Computed values

IrCuZn2 (space group P4/mmm) | r2SCAN | iridium 5d density of states at the Fermi energy per eV per iridium atom: 0.42 | copper 3d density of states at the Fermi energy per eV per copper atom: 0.039 | zinc 3d density of states at the Fermi energy per eV per zinc atom: 0.012
Sc2MgGa2 (space group P4/mbm) | r2SCAN | scandium 3d density of states at the Fermi energy per eV per scandium atom: 1.02 | gallium 4s density of states at the Fermi energy per eV per gallium atom: 0.016 | gallium 4p density of states at the Fermi energy per eV per gallium atom: 0.40
AuTi3N2 (space group P63/mmc) | r2SCAN | gold 5d density of states at the Fermi energy per eV per gold atom: 0.24 | titanium 3d density of states at the Fermi energy per eV per titanium atom: 0.96 | nitrogen 2p density of states at the Fermi energy per eV per nitrogen atom: 0.13
Ba2Ni (space group P42/mnm) | r2SCAN | barium 5d density of states at the Fermi energy per eV per barium atom: 0.36 | nickel 3d density of states at the Fermi energy per eV per nickel atom: 0.10
ZrIrSi (space group P-62m) | r2SCAN | zirconium 4d density of states at the Fermi energy per eV per zirconium atom: 0.72 | iridium 5d density of states at the Fermi energy per eV per iridium atom: 0.39 | silicon 3p density of states at the Fermi energy per eV per silicon atom: 0.15
BaPt2Cu3 (space group P6/mmm) | r2SCAN | barium 5d density of states at the Fermi energy per eV per barium atom: 0.22 | platinum 5d density of states at the Fermi energy per eV per platinum atom: 0.17 | copper 3d density of states at the Fermi energy per eV per copper atom: 0.079
CaPdAgAu (space group I-4m2) | r2SCAN | calcium 3d density of states at the Fermi energy per eV per calcium atom: 0.26 | palladium 4d density of states at the Fermi energy per eV per palladium atom: 0.11 | silver 4d density of states at the Fermi energy per eV per silver atom: 0.022 | gold 5d density of states at the Fermi energy per eV per gold atom: 0.032
C49-TiSi2 | r2SCAN | titanium 3d density of states at the Fermi energy per eV per titanium atom: 0.52 | silicon 3p density of states at the Fermi energy per eV per silicon atom: 0.073
rock salt EuSe (space group Fm-3m) | r2SCAN+rVV10 | europium 5d density of states at the Fermi energy per eV per europium atom: 0.047 | europium 4f density of states at the Fermi energy per eV per europium atom: 0.47 | selenium 4p density of states at the Fermi energy per eV per selenium atom: 0.034
V4GaC2 (space group Cmcm) | r2SCAN | vanadium 3d density of states at the Fermi energy per eV per vanadium atom: 0.89 | gallium 4s density of states at the Fermi energy per eV per gallium atom: 0.006 | gallium 4p density of states at the Fermi energy per eV per gallium atom: 0.10 | carbon 2p density of states at the Fermi energy per eV per carbon atom: 0.050
MnPd9Zn2 (space group P4/mmm) | r2SCAN | manganese 3d density of states at the Fermi energy per eV per manganese atom: 0.25 | palladium 4d density of states at the Fermi energy per eV per palladium atom: 1.04 | zinc 3d density of states at the Fermi energy per eV per zinc atom: 0.012
ScPdSn2 (space group I4/mmm) | r2SCAN | scandium 3d density of states at the Fermi energy per eV per scandium atom: 0.74 | palladium 4d density of states at the Fermi energy per eV per palladium atom: 0.24 | tin 5s density of states at the Fermi energy per eV per tin atom: 0.081 | tin 5p density of states at the Fermi energy per eV per tin atom: 0.38
Ac3InGa5O14 (space group P321) | r2SCAN | oxygen 2p density of states at the Fermi energy per eV per oxygen atom: 0.70
Sr3Co2Ni4P6 (space group Immm) | r2SCAN | strontium 4d density of states at the Fermi energy per eV per strontium atom: 0.35 | cobalt 3d density of states at the Fermi energy per eV per cobalt atom: 0.93 | nickel 3d density of states at the Fermi energy per eV per nickel atom: 0.68 | phosphorus 3p density of states at the Fermi energy per eV per phosphorus atom: 0.44
La5PtZn4 (space group P4/mmm) | r2SCAN | lanthanum 5d density of states at the Fermi energy per eV per lanthanum atom: 1.07 | lanthanum 4f density of states at the Fermi energy per eV per lanthanum atom: 0.13 | platinum 5d density of states at the Fermi energy per eV per platinum atom: 0.20 | zinc 3d density of states at the Fermi energy per eV per zinc atom: 0.015
Ni5Ga2Te4 (space group P-3m1) | r2SCAN+rVV10 | nickel 3d density of states at the Fermi energy per eV per nickel atom: 0.55 | gallium 4s density of states at the Fermi energy per eV per gallium atom: 0.054 | gallium 4p density of states at the Fermi energy per eV per gallium atom: 0.19 | tellurium 5s density of states at the Fermi energy per eV per tellurium atom: 0.027 | tellurium 5p density of states at the Fermi energy per eV per tellurium atom: 0.48
Sr4CaB3N6 (space group Im-3m) | r2SCAN | strontium 4d density of states at the Fermi energy per eV per strontium atom: 0.77 | calcium 3d density of states at the Fermi energy per eV per calcium atom: 1.04 | boron 2p density of states at the Fermi energy per eV per boron atom: 0.31 | nitrogen 2p density of states at the Fermi energy per eV per nitrogen atom: 0.11
TaNbSi4 (space group C2/m) | r2SCAN | tantalum 5d density of states at the Fermi energy per eV per tantalum atom: 0.50 | niobium 4d density of states at the Fermi energy per eV per niobium atom: 0.52 | silicon 3p density of states at the Fermi energy per eV per silicon atom: 0.12
Ba5In2Ga (space group Pbam) | r2SCAN | barium 5d density of states at the Fermi energy per eV per barium atom: 0.55 | indium 5s density of states at the Fermi energy per eV per indium atom: 0.030 | indium 5p density of states at the Fermi energy per eV per indium atom: 0.88 | gallium 4s density of states at the Fermi energy per eV per gallium atom: 0.013 | gallium 4p density of states at the Fermi energy per eV per gallium atom: 0.85
Sc3Mn2RhGe3 (space group Amm2) | r2SCAN | scandium 3d density of states at the Fermi energy per eV per scandium atom: 0.47 | manganese 3d density of states at the Fermi energy per eV per manganese atom: 0.50 | rhodium 4d density of states at the Fermi energy per eV per rhodium atom: 0.40 | germanium 4s density of states at the Fermi energy per eV per germanium atom: 0.011 | germanium 4p density of states at the Fermi energy per eV per germanium atom: 0.15
ZrNb2Sn (space group Cmcm) | r2SCAN | zirconium 4d density of states at the Fermi energy per eV per zirconium atom: 0.84 | niobium 4d density of states at the Fermi energy per eV per niobium atom: 0.93 | tin 5s density of states at the Fermi energy per eV per tin atom: 0.010 | tin 5p density of states at the Fermi energy per eV per tin atom: 0.14
Sr2ZnAl4Si3 (space group P-4m2) | r2SCAN | strontium 4d density of states at the Fermi energy per eV per strontium atom: 0.22 | zinc 3d density of states at the Fermi energy per eV per zinc atom: 0.008 | aluminum 3p density of states at the Fermi energy per eV per aluminum atom: 0.20 | silicon 3p density of states at the Fermi energy per eV per silicon atom: 0.095
AgAuGa4 (space group P4/mmm) | r2SCAN | silver 4d density of states at the Fermi energy per eV per silver atom: 0.055 | gold 5d density of states at the Fermi energy per eV per gold atom: 0.083 | gallium 4s density of states at the Fermi energy per eV per gallium atom: 0.082 | gallium 4p density of states at the Fermi energy per eV per gallium atom: 0.29
Co2Ni8Pd (space group C2/m) | r2SCAN | cobalt 3d density of states at the Fermi energy per eV per cobalt atom: 0.82 | nickel 3d density of states at the Fermi energy per eV per nickel atom: 0.98 | palladium 4d density of states at the Fermi energy per eV per palladium atom: 0.49